Simulation summary

| crystal | symmetry | method | result |
|---|---|---|---|
| CrGeS3 | P21/m | r2SCAN+rVV10 | quadrupole coupling size (Ge) 13.4 MHz; highest NQR line (Ge) 2.19 MHz |
| PbReO4F | C2/m, No. 12 | r2SCAN+rVV10 | calculated least direct gap with spin-orbit coupling 3.55 eV |
| Ba2Cu2FeF12 | P-1, No. 2 | r2SCAN+U | elastic constant (C45) -4.3 GPa; elastic constant (C46) 0.8 GPa; elastic constant (C56) 0.1 GPa |
| Sb16S3 | R-3m | r2SCAN+rVV10 | reflectance (450 nm) 69 %; reflectance (550 nm) 64 %; reflectance (633 nm) 63 %; reflectance (650 nm) 63 % |
| IrIn3Sn | C2/m, No. 12 | r²SCAN | reflectance (450 nm) 55 %; reflectance (550 nm) 57 %; reflectance (633 nm) 59 %; reflectance (650 nm) 60 % |
| LaPdPtGa2 | P4/nmm, No. 129 | r²SCAN | resistivity times mean free path along worst axis 37.9 ×10⁻¹⁶ Ω m² |
| NbIrCuAl | F-43m, No. 216 | r2SCAN shifted to the HSE06 gap | direct absorption at 589 nm 45 per μm; efficiency of an ideal solar cell 0.5 μm thick by direct absorption 5.9 % |
| CuAu14Sb | Amm2, No. 38 | r²SCAN | plasma frequency 5.62 eV; rms Fermi velocity 8.43 ×10⁵ m/s; resistivity times mean free path 14.0 ×10⁻¹⁶ Ω m²; lowest plasma frequency 5.55 eV; highest plasma frequency 5.68 eV; resistivity times mean free path along best axis 13.3 ×10⁻¹⁶ Ω m² |